Simulation summary

r2SCAN gives Ag3PS3 [R3c] a volume of 21.1 Å³ per atom.